Simulation summary

Formula  Space group  Case  Theory  Remark  Result
orthorhombic BaNi₂Zn₃  Cmcm  -  WC  -  DOS within ~0.4 eV of E_F 0.584 states/eV per atom
orthorhombic LiMnSbO  Pmma  -  PBEsol  -  DOS within ~0.4 eV of E_F 0.264 states/eV per atom; largest atomic spin magnetic moment 2.808 μB
hexagonal Hf₃C₂Sb  P6₃/mmc  -1.5% biaxial strain in the (0001) plane  BEEF-vdW  -  DOS within ~0.4 eV of E_F 0.328 states/eV per atom; energy relative to the unstrained structure 7.619 meV per atom; mean in-plane stress σ_∥ (positive = tensile) -5.145 GPa
hexagonal TaWMo₂Se₈  P6̄m2  +3% biaxial strain in the (0001) plane, other dimensions held  r2SCAN  -  DOS within ~0.4 eV of E_F 0.198 states/eV per atom
InGa5N5As  P3m1  -  LDA  -  DOS within ~0.4 eV of E_F 0.113 states/eV per atom
Mo6Al7  R-3m  +2% uniaxial strain along [0001]  PBEsol  -  DOS within ~0.4 eV of E_F 0.584 states/eV per atom; energy relative to the unstrained structure 5.748 meV per atom; uniaxial normal stress (compression negative) 6.235 GPa
monoclinic Pd₅Si₂  C2/c  at 8 GPa  r²SCAN-L  -  DOS within ~0.4 eV of E_F 0.314 states/eV per atom
monoclinic TaPt₃Se₈  C2/m  at 4 GPa  r²SCAN+rVV10  -  DOS within ~0.4 eV of E_F 0.305 states/eV per atom
orthorhombic Zr₆FeCd₅  Immm  at 6 GPa  r2SCAN  -  DOS within ~0.4 eV of E_F 0.644 states/eV per atom
monoclinic HfZrTa₄Mo₂C₆  Pm  -  r²SCAN+SOC  -  DOS within ~0.4 eV of E_F 0.259 states/eV per atom
tetragonal HfScIr₂  P4/mmm  -  r²SCAN+rVV10  -  DOS within ~0.4 eV of E_F 0.663 states/eV per atom; energy per atom referenced to the Fm3̄m atomic arrangement 4.802 meV per atom
orthorhombic AgFe₂SbTe₄  Fmm2  -  PBEsol  not the ground state  DOS within ~0.4 eV of E_F 0.979 states/eV per atom; DOS spin polarization near E_F -51.81 %; largest atomic spin magnetic moment 2.579 μB
monoclinic PtTi  C2/m  -  EV93  -  DOS within ~0.4 eV of E_F 1.026 states/eV per atom
orthorhombic C₁₀H₆As₄O₄  Fmmm  -1.2% biaxial strain in the (001) plane  r²SCAN+D3(BJ)  -  DOS within ~0.4 eV of E_F 0.056 states/eV per atom
orthorhombic Co₄RhNiAl₆  Imm2  +0.5% uniaxial strain along [001]  r2SCAN  -  DOS within ~0.4 eV of E_F 0.345 states/eV per atom; DOS spin polarization near E_F 37.93 %; largest atomic spin magnetic moment 0.705 μB
trigonal Sc₃Au₂Cu  P3̄m1  -  HISS  -  DOS within ~0.4 eV of E_F 0.475 states/eV per atom